Simulation summary

| Formula | Symmetry | Theory | Result |
|---|---|---|---|
| NdTe | Fm-3m | r2SCAN+rVV10 | unscreened plasma frequency 5.87 eV; rms Fermi velocity ⟨v_F²⟩^(1/2) 8.66 ×10⁵ m/s; λ × ρ0 12.8 ×10⁻¹⁶ Ω m² |
| CuCo3La2Ge4 | P-4m2 | r²SCAN | unscreened plasma frequency 2.52 eV; rms Fermi velocity ⟨v_F²⟩^(1/2) 2.58 ×10⁵ m/s; λ × ρ0 21.8 ×10⁻¹⁶ Ω m²; minimum unscreened plasma frequency 1.57 eV; largest principal value of ωp 2.88 eV; resistivity × MFP along the best axis 17.5 ×10⁻¹⁶ Ω m² |
| LiNb2O5 | Cmcm | r²SCAN | unscreened plasma frequency 1.89 eV; rms Fermi velocity ⟨v_F²⟩^(1/2) 3.51 ×10⁵ m/s; λ × ρ0 48.6 ×10⁻¹⁶ Ω m²; minimum unscreened plasma frequency 0.26 eV; largest principal value of ωp 3.19 eV; resistivity × MFP along the best axis 17.1 ×10⁻¹⁶ Ω m² |
| Ni12Y | I4/mmm | r²SCAN | unscreened plasma frequency 3.89 eV; rms Fermi velocity ⟨v_F²⟩^(1/2) 2.09 ×10⁵ m/s; λ × ρ0 10.5 ×10⁻¹⁶ Ω m²; minimum unscreened plasma frequency 3.73 eV; largest principal value of ωp 4.19 eV; resistivity × MFP along the best axis 9.19 ×10⁻¹⁶ Ω m² |
| BiMg14Sb | P-6m2 | r²SCAN | unscreened plasma frequency 4.78 eV; rms Fermi velocity ⟨v_F²⟩^(1/2) 7.41 ×10⁵ m/s; λ × ρ0 16.9 ×10⁻¹⁶ Ω m²; minimum unscreened plasma frequency 4.15 eV; largest principal value of ωp 5.83 eV; resistivity × MFP along the best axis 12.2 ×10⁻¹⁶ Ω m² |
| Sc3NiGa3Sn2 | P-62m | r²SCAN | unscreened plasma frequency 3.51 eV; rms Fermi velocity ⟨v_F²⟩^(1/2) 3.87 ×10⁵ m/s; λ × ρ0 17.0 ×10⁻¹⁶ Ω m²; minimum unscreened plasma frequency 3.02 eV; largest principal value of ωp 3.73 eV; resistivity × MFP along the best axis 15.5 ×10⁻¹⁶ Ω m² |
| Zn2IrSr | R3m | r²SCAN | unscreened plasma frequency 4.11 eV; rms Fermi velocity ⟨v_F²⟩^(1/2) 5.44 ×10⁵ m/s; λ × ρ0 18.3 ×10⁻¹⁶ Ω m²; minimum unscreened plasma frequency 2.64 eV; largest principal value of ωp 4.67 eV; resistivity × MFP along the best axis 15.0 ×10⁻¹⁶ Ω m² |
| AlGa2V8 | C2/m | r²SCAN | unscreened plasma frequency 1.35 eV; rms Fermi velocity ⟨v_F²⟩^(1/2) 1.38 ×10⁵ m/s; λ × ρ0 39.5 ×10⁻¹⁶ Ω m²; minimum unscreened plasma frequency 1.03 eV; largest principal value of ωp 1.50 eV; resistivity × MFP along the best axis 32.1 ×10⁻¹⁶ Ω m² |
| Ag2PdMg3 | P4/mmm | r²SCAN | unscreened plasma frequency 7.61 eV; rms Fermi velocity ⟨v_F²⟩^(1/2) 11.2 ×10⁵ m/s; λ × ρ0 9.91 ×10⁻¹⁶ Ω m²; minimum unscreened plasma frequency 7.21 eV; largest principal value of ωp 7.79 eV; resistivity × MFP along the best axis 9.32 ×10⁻¹⁶ Ω m² |
| SnCuMg | P-62m | r²SCAN | unscreened plasma frequency 6.15 eV; rms Fermi velocity ⟨v_F²⟩^(1/2) 9.88 ×10⁵ m/s; λ × ρ0 13.6 ×10⁻¹⁶ Ω m²; minimum unscreened plasma frequency 4.87 eV; largest principal value of ωp 8.13 eV; resistivity × MFP along the best axis 8.61 ×10⁻¹⁶ Ω m² |
| NiSbP | P213 | r²SCAN | unscreened plasma frequency 2.05 eV; rms Fermi velocity ⟨v_F²⟩^(1/2) 3.28 ×10⁵ m/s; λ × ρ0 41.7 ×10⁻¹⁶ Ω m² |
| Zn3AuBa4 | Pmm2 | r²SCAN | unscreened plasma frequency 2.71 eV; rms Fermi velocity ⟨v_F²⟩^(1/2) 3.30 ×10⁵ m/s; λ × ρ0 24.2 ×10⁻¹⁶ Ω m²; minimum unscreened plasma frequency 1.81 eV; largest principal value of ωp 3.29 eV; resistivity × MFP along the best axis 18.8 ×10⁻¹⁶ Ω m² |
| TlMgGd2 | Fm-3m | r²SCAN | unscreened plasma frequency 1.29 eV; rms Fermi velocity ⟨v_F²⟩^(1/2) 3.25 ×10⁵ m/s; λ × ρ0 116 ×10⁻¹⁶ Ω m² |
| RuNb3Ti2 | P63/mmc | r²SCAN | unscreened plasma frequency 3.11 eV; rms Fermi velocity ⟨v_F²⟩^(1/2) 3.52 ×10⁵ m/s; λ × ρ0 19.2 ×10⁻¹⁶ Ω m²; minimum unscreened plasma frequency 2.33 eV; largest principal value of ωp 3.44 eV; resistivity × MFP along the best axis 16.5 ×10⁻¹⁶ Ω m² |
| Ag2Ca3Ba | C2/m | r²SCAN | unscreened plasma frequency 2.63 eV; rms Fermi velocity ⟨v_F²⟩^(1/2) 3.57 ×10⁵ m/s; λ × ρ0 27.7 ×10⁻¹⁶ Ω m²; minimum unscreened plasma frequency 2.44 eV; largest principal value of ωp 2.86 eV; resistivity × MFP along the best axis 24.3 ×10⁻¹⁶ Ω m² |
| KCeCuTe4 | P4/nmm | r2SCAN+rVV10 | unscreened plasma frequency 4.33 eV; rms Fermi velocity ⟨v_F²⟩^(1/2) 8.28 ×10⁵ m/s; λ × ρ0 25.9 ×10⁻¹⁶ Ω m²; minimum unscreened plasma frequency 0.16 eV; largest principal value of ωp 5.30 eV; resistivity × MFP along the best axis 17.4 ×10⁻¹⁶ Ω m² |